Computed values

Within PBE, antiperovskite Sc$_{3}$InN is found to have a bulk modulus B of 106 GPa.

KCuMn$_{2}$O$_{6}$ (potassium copper manganese oxide) (space group Cmcm, no. 63) was studied in r2SCAN+U (remark: the magnetic order is undecided), where its maximum local moment m$_{max}$ equals 2.68 Bohr magnetons, its volume magnetization μ$_{0M}$ equals 0.34 T and its energy of the lowest non-ferromagnetic order relative to the ferromagnetic state equals -73 meV per magnetic atom.

Within PBE, MnNiP (manganese nickel phosphide) (space group P4/nmm, no. 129) is found to have a magnetization M of 0.00 μB per atom.

intermetallic LaMnNi$_{4}$ (space group Cmmm, no. 65) (transition: Curie) was studied in PBE force theorem, mean field, where its Curie temperature T$_{C}$ in the mean-field approximation (force theorem) equals 441 K.

Sr$_{5}$Ti$_{2}$O$_{9}$ (strontium titanium oxide) (space group I4/mmm, no. 139) was studied in HSE06, where its computed smallest direct gap equals 3.52 eV.

intermetallic ZrMnFeRh$_{5}$ (space group P4/mmm, no. 123) was studied in r2SCAN, where its computed bandgap energy equals 0.00 eV.

CdMn7O12 (space group Im-3) was studied in r2SCAN, where its computed bandgap energy equals 0.00 eV.

Within r2SCAN, LuPd2Si2 (space group I4/mmm) is found to have a bulk modulus B of 146 GPa.

Na$_{7}$O$_{2}$Cl$_{3}$ (space group I4/mmm, no. 139) was studied in r2SCAN, where its optical dielectric constant calculated with r2SCAN equals 2.57.

Within HSE06, NaCaSb (sodium calcium antimonide) (space group F-43m, no. 216) is found to have a computed smallest direct gap of 2.48 eV.

MnAl$_{2}$O$_{4}$ (manganese aluminate) (space group I-4, no. 82) was studied in r2SCAN, where its density ρ equals 3.28 g cm⁻³, its energy relative to competing phases equals 115 meV/atom and its cohesive energy E$_{c}$ equals 5.93 eV atom⁻¹. When MnAl2O4 (spinel, Fd-3m) is measured, the density is 4.04 g/cm³ (X-ray density).

BaLu$_{2}$Si$_{2}$ (barium lutetium silicide) (space group P-3m1, no. 164) was studied in r2SCAN, where its magnetization M equals 0.00 μB per atom.

Within HSE06, TiSnO$_{3}$ (titanium tin oxide) (space group R-3, no. 148) is found to have an average volume per atom of 17.1 Å^3/atom.

YNi3Sn2 (space group P6/mmm) was studied in r2SCAN, where its formation enthalpy equals -0.32 eV atom⁻¹.

Within PBE, Sc$_{5}$Be$_{3}$B$_{12}$ (scandium beryllium boride) (space group P-6m2, no. 187) is found to have a density ρ of 3.39 g cm⁻³, an energy relative to competing phases of 30 meV/atom, a cohesive energy E$_{c}$ of 5.94 eV atom⁻¹ and a Fermi-level density of states of 0.19 per eV per atom.

TiNbTe$_{4}$ (titanium niobium telluride) (space group P2/m, no. 10) was studied in r2SCAN+rVV10, where its computed bandgap energy equals 0.00 eV.